Task: estimate the ωB97X-D3(BJ) result for the first-order saddle point on the gas-phase protolysis pathway from BBr2NH2 + NH3 to BBr(NH2)2 + HBr (singlet path).
Answer: magnitude of the imaginary frequency 221 cm-1 and total Hirshfeld charge on the first reactant's atoms -0.36 e

Q: What does B3LYP-D4/C-PCM give for the first transition state (TS1) along the pathway by which HCl breaks the In–N bond of In(OH)F(H2O)-NHIn(OH)2(H2O) (a cluster representing InN) in water (3 further explicit waters, etchant at 1 mol/L, its parts already together, a path on which the metal first binds the new group; at this point: In-Cl forms) (remark: the vibrations don't confirm a saddle)?
A: The magnitude of the imaginary frequency is 19 cm-1, the In-Cl distance (forming bond) is 2.817 Å and the angle between the forming bond and the bond to the leaving group is 84 degrees.

Q: What does ωB97X-D3(BJ) give for the transition state of the gas-phase abstraction Ti(CH3)2Cp2 + H → Ti(CH2)(CH3)Cp2 + H2 (doublet path)?
A: The magnitude of the imaginary frequency is 1328 cm-1, the total Hirshfeld charge on the first reactant's atoms is 0.04 e and the net spin population on the first reactant's atoms is 0.59.

Q: What does ωB97X-D3(BJ) give for the first-order saddle point on the gas-phase protolysis pathway from GeH2(OCH3)2 + CH3OH to GeH(OCH3)3 + H2 (singlet path)?
A: The magnitude of the imaginary frequency is 1241 cm-1, the Ge-H distance (additional bond between the two reactants) is 2.01 Å, the Ge-H Mayer bond order (additional bond between the two reactants) is 0.14 and the total Hirshfeld charge on the first reactant's atoms is -0.06 e.

Q: What does ωB97X-D3(BJ) give for the transition state of the gas-phase protolysis Ru(C2H5)Cp(CO)2 + CH3SH → Ru(CH3S)Cp(CO)2 + C2H6 (singlet path)?
A: The magnitude of the imaginary frequency is 942 cm-1, the Ru-H distance (additional bond between the two reactants) is 1.91 Å, the Ru-H Mayer bond order (additional bond between the two reactants) is 0.19 and the total Hirshfeld charge on the first reactant's atoms is 0.46 e.

Task: estimate the ωB97X-D3(BJ) result for the first-order saddle point on the gas-phase protolysis pathway from W(NH2)3Cl2 + NH3 to W(NH2)4Cl + HCl (doublet path).
Answer: magnitude of the imaginary frequency 573 cm-1, total Hirshfeld charge on the first reactant's atoms -0.11 e and net spin population on the first reactant's atoms 0.98

Task: estimate the B3LYP-D4/C-PCM result for the Si(NHSiH3)(NH2)2-NH2 cluster model of silicon nitride at the second transition state of H3PO4-mediated Si–N bond hydrolysis in water (3 further explicit waters, etchant at 1 mol/L, associative path; at this point: 2 H transfers).
Answer: magnitude of the imaginary frequency 880 cm-1

Task: estimate the ωB97X-D3(BJ) result for the transition state of the gas-phase insertion NbH3Cp2 + SiF2 → NbH2(SiHF2)Cp2 (singlet path).
Answer: magnitude of the imaginary frequency 220 cm-1 and total Hirshfeld charge on the first reactant's atoms 0.31 e

Task: estimate the ωB97X-D3(BJ) result for the first-order saddle point on the gas-phase protolysis pathway from Al(CH3)2(NH2) + NH3 to Al(CH3)(NH2)2 + CH4 (singlet path).
Answer: magnitude of the imaginary frequency 1494 cm-1, Al-H distance (additional bond between the two reactants) 1.81 Å, Al-H Mayer bond order (additional bond between the two reactants) 0.17 and total Hirshfeld charge on the first reactant's atoms -0.04 e

Q: What does ωB97X-D3(BJ) give for the transition state of the gas-phase protolysis RuOF4 + HN(CH3)2 → RuO(N(CH3)2)F3 + HF (singlet path)?
A: The magnitude of the imaginary frequency is 629 cm-1 and the total Hirshfeld charge on the first reactant's atoms is -0.20 e.

Q: What does ωB97X-D3(BJ) give for the transition state of the gas-phase abstraction SiH(N(CH3)2)3 + CH3 → Si(N(CH3)2)3 + CH4 (doublet path)?
A: The magnitude of the imaginary frequency is 1192 cm-1, the total Hirshfeld charge on the first reactant's atoms is 0.06 e and the net spin population on the first reactant's atoms is 0.40.

Task: estimate the ωB97X-D3(BJ) result for the transition state for the insertion reaction MoO2Cl2 + GeH2 → MoO2(GeH2Cl)Cl in the gas phase (singlet path, step 2 of 2).
Answer: magnitude of the imaginary frequency 50 cm-1 and total Hirshfeld charge on the first reactant's atoms -0.17 e

Q: What does ωB97X-D3(BJ) give for the first-order saddle point on the gas-phase protolysis pathway from Nb(CH3O)5 + N2H4 to Nb(NH2NH)(CH3O)4 + CH3OH (singlet path)?
A: The magnitude of the imaginary frequency is 733 cm-1 and the total Hirshfeld charge on the first reactant's atoms is 0.03 e.

Task: estimate the ωB97X-D3(BJ) result for the TaF5 + GeH3 → TaF4 + GeH3F TS (abstraction, gas phase) (doublet path).
Answer: magnitude of the imaginary frequency 164 cm-1, Ta-Ge distance (additional bond between the two reactants) 2.88 Å, Ta-Ge Mayer bond order (additional bond between the two reactants) 0.45, total Hirshfeld charge on the first reactant's atoms -0.27 e and net spin population on the first reactant's atoms 0.77

Task: estimate the ωB97X-D3(BJ) result for the transition state of the gas-phase abstraction Al(CH3CH(CH3)O)(CH3)2 + H → Al(CH3CH(CH2)O)(CH3)2 + H2 (doublet path).
Answer: magnitude of the imaginary frequency 1086 cm-1, Al-H distance (additional bond between the two reactants) 2.23 Å, Al-H Mayer bond order (additional bond between the two reactants) 0.18, total Hirshfeld charge on the first reactant's atoms -0.01 e and net spin population on the first reactant's atoms 0.73

Task: estimate the ωB97X-D3(BJ) result for the transition state for the insertion reaction SiCl(CH3)3 + GeH2 → CH3GeH2SiCl(CH3)CH3 in the gas phase (singlet path).
Answer: magnitude of the imaginary frequency 276 cm-1 and total Hirshfeld charge on the first reactant's atoms 0.00 e